Task: estimate the BEEF-vdW result for neutral Si on the Sn site (next to 3 Ge and 1 Si) in SnGeSi4 in P3m1, no. 156 (36 atoms per supercell, pure elements as reference) (remark: doubtful: it includes the strain energy of another functional's geometry).
Answer: energy of formation -0.8 eV

Q: What does r2SCAN give for an O substitutional on N (next to 6 Mo) in Ti2Mo6CN3 in C2, no. 5 (1 in every 9 substituted)?
A: The mean density of states in a window of roughly ±0.4 eV centred on EF is 0.461 states/eV per atom.

Task: estimate the PBEsol+SOC result for the (110) surface of PuIn in P4/mmm (11.0 Å film) (remark: doubtful: the cells may be in different spin or electronic states, so their differences needn't come from the stated change).
Answer: net magnetic moment μ 2.6 μB/atom

Task: estimate the r²SCAN+D3(BJ) result for an As substitutional on Te (site 1 of 3) in Ga4Al4Te3Se5 in P3m1, no. 156 (1 in every 9 substituted).
Answer: lattice constant a 3.860 Å, c-axis length 32.85 Å, mean dopant-site bond length (CN = 3) 2.417 Å and relative variation of the volume per atom -1.609 %